Computed values

Si dangling bond (backed by three N) near the interface of SiO2 on Si3N4 (model 2), 2.3 Å into the a-Si$_3$N$_4$ from interface 1 by TASK (remark: one site in one model; shallow levels aren't counted) -> equilibrium trap charge state with E$_F$ at E$_v$ of a-Si$_3$N$_4$ 1 e, charge state of lowest formation energy at the conduction band minimum of amorphous Si$_3$N$_4$ -1 e